First-principles data

Within SevenNet-l3i5 (machine-learned potential), neutral V(Cd) (site 2 of 2) in Cd₄HfSnO₈ (space group P2/m) (28-atom cell, from the pure elements) is found to have a formation energy E_f of 3.8 eV.
Neutral Geᵢ in ordered Sn₀.₂₅Ge₀.₁₈₇₅Si₀.₅₆₂₅ (space group Pm) (32-atom cell, from the pure elements) was studied in LDA (remark: doubtful: it includes the strain energy of another functional's geometry), where its formation energy E_f equals 2.6 eV.
Within r²SCAN+SOC, neutral V(Mo) (site 1 of 2) in a sheet of MoReS₄ (36-atom cell, from the pure elements) (remark: doubtful: it includes the strain energy of another functional's geometry) is found to have a formation energy E_f of 4.8 eV.
Neutral W(Ti) in TiNbWAl (space group F4̄3m) (32-atom cell, from the pure elements) was studied in TPSS (remark: doubtful: it includes the strain energy of another functional's geometry), where its formation energy E_f equals 1.3 eV.
Neutral Ru(Nb) (14-fold site) in Nb₃MoRu₂ (space group P4/mmm) (24-atom cell, from the pure elements) was studied in rMS-RPBEl, where its formation energy E_f equals 1.1 eV.
Within r²SCAN+D3(BJ)+SOC, neutral V(As) (site 1 of 3) in InGa₆As₃Sb₄ (space group Imm2) (28-atom cell, from the pure elements) (remark: doubtful: it includes the strain energy of another functional's geometry) is found to have a formation energy E_f of 3.1 eV.
Within SevenNet-l3i5+D3(BJ) (machine-learned potential), neutral Naᵢ in Na₂RhF₆ (space group P3̄1m) (27-atom cell, from the pure elements) is found to have a formation energy E_f of -4.1 eV.
Neutral V(Te) (3-fold site) in Ga₅As₃Te₃ (space group Pmm2) (66-atom cell, from the pure elements) was studied in PBEsol, where its formation energy E_f equals 2.0 eV.
Neutral Auᵢ in Au₂Ni₃Sn₂ (space group R3̄m) (28-atom cell, from the pure elements) was studied in HSE06 (remark: doubtful: it includes the strain energy of another functional's geometry), where its formation energy E_f equals 1.0 eV.
Within MACE-MPA-0 (machine-learned potential), a neutral Ag-on-Cu antisite in L12 AgCu3 (space group Pm-3m) (32-atom cell, Ag-rich) is found to have a formation energy E_f of 0.3 eV.
Within PBEsol, neutral Mg(Ca) in CaMgIn (space group P31m) (27-atom cell, from the pure elements) is found to have a formation energy E_f of 0.9 eV.
A neutral O interstitial in VGa2O4 (space group Imma) (28-atom cell, from the pure elements) was studied in AM05 (remark: doubtful: it includes the strain energy of another functional's geometry), where its formation energy E_f equals -1.3 eV.
Within LDA, neutral V(Ga) (site 2 of 2) in In₅Ga₂P₃Sb₄ (space group Cm) (42-atom cell, from the pure elements) (remark: doubtful: it includes the strain energy of another functional's geometry) is found to have a formation energy E_f of 1.7 eV.
Neutral Cᵢ in Hf₈Ga₂C₃N₃ (space group P3̄m1) (48-atom cell, from the pure elements) was studied in r²SCAN+D3(BJ)-ATM, where its formation energy E_f equals 2.0 eV.
Within MACE-MPA-0+D3(BJ) (machine-learned potential), a neutral O vacancy (site 3 of 4) in MgZn7O8 (space group C2) (32-atom cell, from the pure elements) is found to have a formation energy E_f of 4.8 eV.
Within HSE06, neutral V(Ag) (16-fold site) in CaAg₅ (space group F4̄3m) (24-atom cell, Ca-rich) (remark: doubtful: it includes the strain energy of another functional's geometry) is found to have a formation energy E_f of 0.7 eV.